Relaxed structures from a DFT study of Te on Sb's site at the Sb core of the 90° Shockley partial in AlSb (F-43m)

They can include metastable forms and reference structures, such as a clean host or a free molecule. Learned potentials proposed many of the starting structures, and made any amorphous part.

The defect in the dipole's cell (Al288Sb287Te, charge -2, net moment 1 μB), relaxed in r2SCAN:
576
Lattice="21.3824 -21.4636 0.0156 23.9224 21.4636 -0.0279 0 0 17.4789" pbc="T T T"
Sb 22.243 -18.337 0.013
Al 24.74 -17.433 0.019
Sb 24.631 -14.755 0.015
Al 19.591 -13.853 0.014
Al 27.118 -13.814 0.011
Sb 11.951 -11.191 0.015
Sb 19.56 -11.171 0.014
Sb 27.086 -11.151 0.013
Al 22.087 -10.279 0.015
Sb 22.126 -7.601 0.02
Sb 29.615 -7.616 0.022
Al 32.121 -6.751 0.042
Al 9.37 -6.671 0.017
Al 17.09 -6.695 0.009
Al 24.649 -6.695 0.022
Sb 32.179 -4.094 0.043
Sb 9.277 -3.99 0.021
Sb 17.223 -4.018 0.008
Sb 24.782 -4.022 0.025
Al 4.176 -3.12 0.012
Al 19.792 -3.13 0.019
Al 27.308 -3.102 0.025
Sb 20.162 -0.469 0.018
Sb 27.639 -0.443 0.024
Al 1.249 0.455 0.031
Al 22.693 0.455 0.021
Sb 23.025 3.122 0.018
Sb 30.649 3.066 0.004
Sb 38.578 3.078 -0.004
Sb 15.63 3.263 0.003
Al 33.266 3.895 0.022
Al 25.568 4.028 0.023
Al 41.094 4.032 -0.016
Al 18.125 4.078 0.015
Sb 33.313 6.617 0.004
Sb 18.202 6.732 0.01
Sb 25.688 6.708 0.013
Al 20.703 7.617 0.007
Al 28.228 7.593 0.017
Al 35.855 7.554 -0.014
Sb 13.208 10.271 -0.013
Sb 20.726 10.284 0.001
Sb 28.265 10.278 0.004
Al 15.725 11.11 0.006
Al 23.231 11.187 -0.004
Al 30.799 11.17 0.006
Sb 15.705 13.76 0.025
Sb 23.19 13.862 -0.015
Sb 30.771 13.858 -0.008
Al 25.7 14.76 -0.013
Sb 25.585 17.435 -0.025
Al 34.696 -3.296 0.132
Sb 3.797 -0.451 0.099
Al 8.661 0.433 0.067
Al 15.087 0.675 0.332
Sb 35.164 -0.682 0.507
Al 12.725 0.666 1.414
Sb 37.798 -0.65 1.915
Sb 13.321 -3.894 2.026
Al 13.259 -6.601 2.12
Al 38.257 -3.274 2.149
Sb 11.934 3.176 2.066
Al 7.062 4.081 2.147
Al 9.471 7.639 2.129
Sb 18.482 -18.324 2.187
Al 20.992 -17.422 2.198
Sb 20.869 -14.747 2.196
Sb 28.362 -14.72 2.178
Al 15.743 -13.896 2.192
Al 23.381 -13.853 2.198
Sb 15.745 -11.19 2.189
Sb 23.343 -11.177 2.197
Sb 30.824 -11.173 2.179
Al 18.285 -10.283 2.201
Al 25.851 -10.267 2.202
Al 33.341 -10.345 2.192
Al 10.692 -10.242 2.204
Sb 33.332 -7.702 2.205
Sb 18.33 -7.592 2.21
Sb 25.883 -7.596 2.204
Sb 10.707 -7.525 2.198
Al 35.843 -6.888 2.246
Al 20.875 -6.703 2.208
Al 28.394 -6.697 2.204
Sb 5.494 -3.995 2.205
Sb 21.011 -4.024 2.219
Sb 28.505 -4.026 2.208
Al 15.967 -3.07 2.172
Al 23.558 -3.112 2.212
Al 31.022 -3.133 2.232
Al 8.02 -3.041 2.245
Sb 31.273 -0.459 2.184
Sb 23.878 -0.444 2.228
Al 19.036 0.438 2.235
Al 26.435 0.466 2.215
Al 42.821 0.474 2.158
Sb 4.604 3.118 2.186
Sb 19.294 3.111 2.2
Sb 26.824 3.129 2.207
Al 37.165 3.882 2.167
Al 21.804 4.024 2.206
Al 29.414 3.984 2.208
Al 14.379 4.154 2.158
Sb 37.125 6.608 2.167
Sb 21.925 6.701 2.194
Sb 29.5 6.679 2.198
Sb 14.447 6.798 2.188
Al 32.06 7.545 2.205
Al 16.964 7.604 2.193
Al 24.442 7.61 2.196
Sb 16.975 10.258 2.195
Sb 24.483 10.29 2.185
Sb 32.09 10.26 2.187
Al 19.47 11.162 2.185
Al 27.006 11.191 2.186
Sb 19.43 13.829 2.173
Sb 26.98 13.874 2.177
Al 21.922 14.741 2.171
Al 29.505 14.784 2.18
Sb 21.804 17.412 2.154
Al 24.291 18.327 2.159
Sb 23.955 21.001 2.175
Sb 35.824 -4.259 2.307
Sb 16.54 -0.449 2.266
Al 5.11 0.462 2.259
Sb 34.519 3.033 2.25
Sb 7.711 -0.366 2.419
Al 33.791 0.438 2.462
Sb 12.768 -0.405 3.945
Al 38.92 0.434 4.183
Sb 14.504 -7.524 4.343
Al 12.163 -3.003 4.27
Sb 41.515 -0.459 4.269
Sb 15.546 3.114 4.324
Sb 38.551 3.098 4.333
Al 41.089 4.017 4.335
Al 10.733 4.123 4.276
Sb 10.718 6.779 4.301
Sb 25.564 17.421 4.348
Al 20.545 18.336 4.328
Sb 22.252 -18.333 4.383
Al 24.75 -17.43 4.388
Sb 17.06 -14.763 4.372
Sb 24.627 -14.758 4.383
Al 19.588 -13.864 4.379
Al 27.125 -13.857 4.379
Sb 11.956 -11.192 4.383
Sb 19.562 -11.183 4.38
Sb 27.078 -11.19 4.381
Al 22.088 -10.286 4.382
Al 29.58 -10.307 4.368
Al 14.482 -10.236 4.365
Sb 29.579 -7.655 4.383
Sb 22.131 -7.609 4.385
Al 32.09 -6.832 4.384
Al 17.067 -6.661 4.393
Al 24.651 -6.695 4.387
Al 9.452 -6.547 4.388
Sb 32.106 -4.199 4.401
Sb 39.478 -4.093 4.367
Sb 17.166 -3.972 4.407
Sb 24.785 -4.023 4.392
Sb 9.482 -3.813 4.395
Al 4.146 -3.132 4.379
Al 19.758 -3.112 4.401
Al 27.309 -3.108 4.396
Sb 3.784 -0.46 4.381
Sb 27.632 -0.446 4.406
Al 15.268 0.426 4.425
Al 1.258 0.462 4.365
Al 22.673 0.456 4.433
Sb 23.033 3.123 4.391
Sb 30.659 3.074 4.417
Sb 8.238 3.259 4.364
Al 18.053 3.999 4.375
Al 25.575 4.034 4.389
Sb 33.318 6.626 4.414
Sb 18.17 6.671 4.374
Sb 25.7 6.717 4.379
Al 13.213 7.647 4.372
Al 20.675 7.581 4.377
Al 28.241 7.61 4.375
Al 35.864 7.554 4.362
Sb 13.207 10.292 4.376
Sb 20.711 10.255 4.366
Sb 28.29 10.303 4.367
Al 15.731 11.104 4.388
Al 23.216 11.169 4.369
Al 30.829 11.217 4.363
Sb 15.716 13.746 4.406
Sb 23.179 13.845 4.357
Sb 30.839 13.926 4.357
Al 18.183 14.705 4.362
Al 25.687 14.747 4.358
Al 34.577 -3.315 4.464
Sb 20.124 -0.449 4.481
Al 30.191 0.402 4.452
Al 33.28 3.911 4.457
Al 8.826 0.67 4.703
Sb 34.229 -0.712 4.795
Al 11.184 0.657 5.791
Sb 37.972 -0.497 6.441
Sb 11.908 3.172 6.443
Sb 15.765 -11.161 6.546
Sb 30.83 -11.176 6.549
Al 13.255 -6.602 6.549
Sb 13.311 -3.893 6.545
Al 38.224 -3.175 6.534
Sb 31.525 -0.562 6.537
Al 42.765 0.454 6.477
Al 14.401 4.044 6.522
Sb 14.431 6.713 6.542
Sb 37.183 6.683 6.544
Al 9.478 7.629 6.503
Sb 19.438 13.808 6.537
Sb 26.968 13.854 6.541
Al 21.921 14.75 6.537
Al 29.492 14.756 6.537
Sb 21.801 17.427 6.522
Al 24.291 18.34 6.53
Sb 23.954 21.017 6.517
Sb 18.453 -18.337 6.555
Al 20.972 -17.437 6.565
Sb 20.857 -14.758 6.568
Sb 28.36 -14.714 6.579
Al 15.785 -13.854 6.558
Al 23.372 -13.864 6.569
Sb 23.333 -11.186 6.57
Al 18.303 -10.274 6.563
Al 25.842 -10.278 6.563
Al 33.338 -10.318 6.575
Al 10.693 -10.244 6.567
Sb 33.332 -7.671 6.579
Sb 18.346 -7.593 6.561
Sb 25.87 -7.608 6.573
Sb 10.706 -7.528 6.569
Al 35.845 -6.846 6.595
Al 20.887 -6.705 6.57
Al 28.382 -6.719 6.567
Sb 35.814 -4.206 6.618
Sb 28.48 -4.057 6.583
Sb 5.468 -4.031 6.554
Sb 21.026 -4.031 6.571
Al 30.978 -3.151 6.564
Al 7.981 -3.066 6.56
Al 23.572 -3.117 6.58
Al 15.923 -3.038 6.614
Sb 23.916 -0.454 6.593
Al 4.897 0.451 6.607
Al 26.443 0.471 6.588
Sb 4.598 3.128 6.563
Sb 19.265 3.105 6.569
Sb 26.815 3.137 6.578
Sb 34.72 3.053 6.627
Al 21.789 4.011 6.57
Al 29.389 4.015 6.577
Al 37.256 3.988 6.556
Al 7.066 4.089 6.577
Sb 21.918 6.691 6.563
Sb 29.489 6.704 6.568
Al 16.945 7.565 6.558
Al 24.438 7.598 6.563
Al 32.041 7.588 6.572
Sb 16.974 10.22 6.562
Sb 24.478 10.278 6.553
Sb 32.082 10.29 6.555
Al 19.468 11.142 6.55
Al 27.002 11.173 6.552
Sb 7.383 -0.445 6.659
Al 18.82 0.447 6.651
Sb 16.208 -0.365 6.787
Al 35.481 0.451 6.77
Sb 11.151 -0.43 8.303
Al 11.793 -3.031 8.63
Al 39.117 0.413 8.643
Al 10.745 4.108 8.641
Sb 17.063 -14.754 8.749
Al 27.116 -13.815 8.75
Al 14.492 -10.27 8.736
Al 29.595 -10.28 8.732
Sb 14.537 -7.573 8.712
Sb 29.612 -7.617 8.748
Al 17.092 -6.694 8.75
Sb 39.469 -4.113 8.705
Sb 17.226 -4.016 8.748
Sb 41.647 -0.467 8.704
Al 30.24 0.411 8.691
Sb 8.302 3.124 8.73
Sb 30.665 3.083 8.746
Sb 38.573 3.071 8.731
Sb 15.63 3.264 8.743
Al 41.09 4.025 8.725
Sb 33.315 6.636 8.741
Sb 10.709 6.763 8.686
Al 13.214 7.615 8.726
Al 20.702 7.618 8.747
Al 35.861 7.56 8.73
Sb 13.206 10.269 8.735
Sb 20.726 10.285 8.741
Sb 28.265 10.276 8.743
Al 15.728 11.093 8.742
Al 23.23 11.189 8.736
Al 30.799 11.17 8.747
Sb 15.713 13.738 8.746
Sb 23.188 13.864 8.725
Sb 30.771 13.858 8.732
Al 18.186 14.69 8.714
Al 25.699 14.761 8.726
Sb 25.583 17.437 8.716
Al 20.542 18.319 8.712
Sb 22.24 -18.338 8.753
Al 24.738 -17.434 8.758
Sb 24.629 -14.756 8.755
Al 19.59 -13.856 8.755
Sb 11.954 -11.186 8.756
Sb 19.56 -11.172 8.755
Sb 27.084 -11.152 8.75
Al 22.087 -10.279 8.756
Sb 22.126 -7.601 8.762
Al 32.12 -6.756 8.756
Al 9.371 -6.671 8.757
Al 24.65 -6.695 8.76
Sb 32.182 -4.097 8.756
Sb 9.277 -3.991 8.761
Sb 24.786 -4.02 8.775
Al 34.696 -3.279 8.832
Al 4.174 -3.12 8.751
Al 19.795 -3.128 8.761
Al 27.314 -3.103 8.764
Sb 3.789 -0.452 8.835
Sb 20.168 -0.468 8.761
Sb 27.662 -0.443 8.761
Al 8.661 0.433 8.808
Al 1.238 0.453 8.765
Al 22.702 0.454 8.768
Sb 23.026 3.122 8.759
Al 33.279 3.923 8.767
Al 25.569 4.027 8.764
Al 18.124 4.078 8.755
Sb 18.202 6.732 8.75
Sb 25.689 6.707 8.753
Al 28.229 7.591 8.757
Al 15.087 0.676 9.072
Sb 35.163 -0.666 9.164
Al 12.725 0.665 10.154
Sb 37.799 -0.64 10.705
Sb 13.32 -3.894 10.765
Sb 11.934 3.175 10.806
Sb 18.477 -18.327 10.93
Al 20.987 -17.423 10.939
Sb 20.868 -14.747 10.937
Sb 28.362 -14.718 10.918
Al 15.742 -13.899 10.934
Al 23.381 -13.852 10.938
Sb 15.746 -11.192 10.93
Sb 23.345 -11.176 10.938
Sb 30.821 -11.169 10.916
Al 18.286 -10.283 10.942
Al 25.854 -10.266 10.94
Al 33.335 -10.341 10.938
Al 10.693 -10.243 10.946
Sb 33.332 -7.686 10.933
Sb 25.886 -7.594 10.944
Sb 10.707 -7.526 10.938
Al 20.877 -6.702 10.949
Al 28.399 -6.701 10.928
Al 13.259 -6.601 10.861
Sb 5.494 -3.995 10.944
Al 38.23 -3.27 10.901
Al 15.966 -3.07 10.911
Al 31.006 -3.108 10.897
Al 42.807 0.469 10.899
Sb 4.604 3.119 10.926
Sb 19.293 3.113 10.94
Sb 26.828 3.129 10.947
Al 37.163 3.87 10.91
Al 21.803 4.025 10.945
Al 7.062 4.082 10.886
Al 14.38 4.153 10.899
Sb 37.127 6.6 10.909
Sb 21.925 6.701 10.933
Sb 29.502 6.679 10.938
Sb 14.448 6.796 10.93
Al 32.061 7.547 10.948
Al 9.47 7.641 10.87
Al 16.965 7.603 10.935
Al 24.442 7.611 10.935
Sb 16.977 10.256 10.937
Sb 24.483 10.291 10.924
Sb 32.09 10.262 10.928
Al 19.471 11.165 10.925
Al 27.005 11.192 10.925
Sb 19.429 13.832 10.914
Sb 26.979 13.875 10.915
Al 21.921 14.744 10.911
Al 29.505 14.784 10.92
Sb 21.8 17.414 10.897
Al 24.287 18.329 10.899
Sb 23.946 21.002 10.911
Sb 18.332 -7.592 10.951
Al 35.86 -6.919 10.964
Sb 35.805 -4.303 10.996
Sb 21.014 -4.022 10.961
Sb 28.509 -4.029 10.963
Al 23.561 -3.108 10.958
Al 8.02 -3.04 10.984
Sb 31.298 -0.456 10.978
Sb 16.54 -0.449 11.005
Sb 23.899 -0.443 10.973
Al 19.034 0.439 10.974
Al 5.107 0.462 10.996
Al 26.466 0.463 10.967
Sb 34.512 3.042 10.981
Al 29.417 3.982 10.954
Al 33.807 0.438 11.122
Sb 7.708 -0.365 11.158
Sb 12.768 -0.406 12.684
Al 12.162 -3.004 13.009
Sb 41.536 -0.454 13.035
Al 38.929 0.401 12.96
Al 10.733 4.124 13.015
Sb 10.718 6.781 13.041
Sb 22.253 -18.33 13.122
Al 24.752 -17.425 13.127
Sb 17.058 -14.77 13.113
Sb 24.634 -14.751 13.122
Al 19.586 -13.866 13.12
Al 27.132 -13.845 13.118
Sb 11.957 -11.198 13.123
Sb 19.563 -11.183 13.12
Sb 27.09 -11.172 13.122
Al 22.09 -10.285 13.123
Al 29.596 -10.289 13.109
Al 14.481 -10.239 13.105
Sb 22.137 -7.606 13.126
Sb 29.589 -7.619 13.125
Sb 14.503 -7.526 13.082
Al 32.113 -6.854 13.13
Al 17.066 -6.662 13.132
Al 24.658 -6.69 13.129
Al 9.452 -6.548 13.128
Sb 39.467 -4.084 13.113
Sb 17.163 -3.973 13.146
Sb 24.796 -4.018 13.135
Sb 9.481 -3.813 13.134
Al 4.146 -3.131 13.118
Al 19.754 -3.111 13.14
Al 27.317 -3.089 13.149
Sb 35.081 -0.686 13.089
Sb 3.783 -0.459 13.118
Al 1.256 0.463 13.1
Sb 15.547 3.112 13.063
Sb 23.034 3.125 13.129
Sb 38.543 3.074 13.079
Sb 8.239 3.261 13.104
Al 18.053 4 13.115
Al 25.576 4.034 13.129
Al 41.074 4.008 13.078
Sb 18.171 6.673 13.116
Sb 25.7 6.718 13.117
Al 35.865 7.546 13.104
Al 13.213 7.649 13.111
Al 20.676 7.582 13.116
Al 28.241 7.611 13.114
Sb 13.21 10.297 13.116
Sb 20.712 10.255 13.105
Sb 28.29 10.304 13.105
Al 15.735 11.108 13.129
Al 23.217 11.17 13.108
Al 30.829 11.217 13.105
Sb 15.719 13.751 13.145
Sb 23.178 13.846 13.096
Sb 30.838 13.926 13.097
Al 18.186 14.715 13.104
Al 25.686 14.748 13.097
Sb 25.564 17.422 13.086
Al 20.54 18.343 13.072
Te 32.139 -4.126 13.159
Al 34.706 -3.247 13.163
Sb 20.124 -0.449 13.218
Sb 27.683 -0.436 13.162
Al 15.267 0.424 13.164
Al 22.673 0.458 13.168
Sb 30.661 3.074 13.162
Al 33.278 3.904 13.2
Sb 33.319 6.622 13.154
Al 30.266 0.395 13.29
Al 8.825 0.67 13.441
Al 11.183 0.658 14.529
Sb 37.939 -0.472 15.241
Al 42.793 0.457 15.224
Sb 11.909 3.172 15.182
Al 9.481 7.634 15.241
Sb 18.456 -18.336 15.295
Al 20.973 -17.434 15.305
Sb 20.861 -14.754 15.307
Sb 28.362 -14.709 15.318
Al 15.774 -13.866 15.296
Al 23.376 -13.858 15.309
Sb 15.76 -11.17 15.285
Sb 23.341 -11.18 15.309
Sb 30.832 -11.168 15.291
Al 18.298 -10.279 15.302
Al 25.85 -10.268 15.305
Al 33.338 -10.307 15.308
Al 10.693 -10.246 15.306
Sb 18.344 -7.596 15.3
Sb 25.885 -7.595 15.314
Sb 33.342 -7.648 15.334
Sb 10.705 -7.53 15.308
Al 35.86 -6.832 15.336
Al 20.885 -6.706 15.308
Al 28.399 -6.702 15.326
Al 13.254 -6.603 15.288
Sb 5.468 -4.031 15.293
Sb 21.022 -4.032 15.307
Sb 28.516 -4.036 15.32
Sb 13.309 -3.894 15.284
Al 7.981 -3.066 15.299
Al 23.566 -3.116 15.316
Al 38.22 -3.143 15.277
Sb 23.913 -0.453 15.326
Al 4.897 0.453 15.344
Al 26.441 0.471 15.324
Sb 4.599 3.131 15.301
Sb 19.265 3.104 15.308
Sb 26.815 3.137 15.317
Al 14.402 4.042 15.26
Al 21.79 4.011 15.308
Al 29.389 4.021 15.321
Al 37.234 3.951 15.293
Al 7.067 4.092 15.315
Sb 14.434 6.711 15.278
Sb 21.918 6.692 15.302
Sb 29.488 6.707 15.306
Sb 37.173 6.656 15.286
Al 16.945 7.57 15.299
Al 24.439 7.598 15.301
Al 32.043 7.581 15.314
Sb 16.972 10.228 15.307
Sb 24.479 10.278 15.292
Sb 32.083 10.285 15.296
Al 19.469 11.142 15.289
Al 27.002 11.174 15.291
Sb 19.438 13.807 15.275
Sb 26.968 13.855 15.28
Al 21.922 14.749 15.277
Al 29.492 14.756 15.277
Sb 21.804 17.424 15.258
Al 24.294 18.339 15.269
Sb 23.973 21.017 15.263
Sb 35.803 -4.192 15.369
Al 15.921 -3.038 15.353
Al 30.978 -3.013 15.415
Sb 31.703 -0.484 15.356
Sb 7.382 -0.444 15.397
Al 18.816 0.448 15.387
Sb 34.693 3.002 15.364
Sb 16.206 -0.366 15.526
Al 35.306 0.351 15.481
Sb 11.151 -0.43 17.042
Sb 14.535 -7.576 17.45
Sb 39.474 -4.119 17.429
Al 11.793 -3.03 17.37
Sb 41.673 -0.469 17.445
Al 30.214 0.384 17.376
Al 39.161 0.432 17.384
Al 10.745 4.109 17.379
Sb 10.71 6.764 17.424
Al 20.546 18.315 17.447
Sb 17.064 -14.749 17.486
Al 14.489 -10.273 17.474
Al 29.597 -10.278 17.478
Sb 8.303 3.124 17.468
Al 13.215 7.617 17.458
Al 18.187 14.687 17.453
